First-principles data

1. Zr₃TiO (Pm3̄m, cubic): PBEsol+DMFT largest lasting moment of a d shell in the paramagnet 0.259 μB, largest instantaneous moment of a d shell 1.661 μB, mass enhancement of the quasiparticles 1.125